Calculated properties

amorphous InGaZnO4 of low density (5.53 g/cm³), O atom (bonded to 2 In, 1 Ga and 1 Zn at 2.00 to 2.16 Å), defect-free, quenched sample 6 by LAK on r2SCAN geometries (remark: such values missed their lab check; a learned potential made the glass) => ¹⁷O quadrupolar coupling constant C_Q -2.84 MHz